Q: What does transition-state theory on r²SCAN+rVV10 give for the reaction O-Mg(C5H5)* + H2O2 → O-Mg(OOH)* + CpH (co-reactant's ligand exchange; following O-H* + MgCp2 → O-Mg(C5H5)* + CpH; the grafted Mg is bonded to one O and one OH of the surface) on (101)-oriented alpha-cristobalite SiO2 with a silanol number of 4.9 OH/nm2 (all single silanols) (cell area 1.63 nm²) (remark: this method missed its lab check on barriers; a lower path may exist; the products lie above the transition state)?
A: The log10 k for the surface reaction of the adsorbed reactant (k in s⁻¹, 100 °C) is 8.6, the log10 k for the surface reaction of the adsorbed reactant (k in s⁻¹, 200 °C) is 9.5, the log10 k for the surface reaction of the adsorbed reactant (k in s⁻¹, 300 °C) is 10.0 and the log10 k for the surface reaction of the adsorbed reactant (k in s⁻¹, 400 °C) is 10.5.

Task: estimate the transition-state theory on rev-vdW-DF2//r²SCAN+rVV10 result for the ligand transfer F* + BCl3 → Cl* + BFCl2, which hands Cl to a top In atom (originally bonded to 3 O and 3 F) on surface-fluorinated bixbyite In2O3(111) (F coverage: 3.4 atoms/nm²) (1.78 nm² supercell) (remark: r2SCAN+rVV10 missed its lab check on barriers; a higher saddle may lie on the way; a lower path may exist; the barrier may be largely the molecule's release from another site; the reagent may bind far more strongly at the surface's O).
Answer: log10 k (k in s⁻¹) at 150 °C, starting from the adsorbed state -2.9, log10 k (k in s⁻¹) at 250 °C, starting from the adsorbed state 0.2 and log10 k (k in s⁻¹) at 350 °C, starting from the adsorbed state 2.3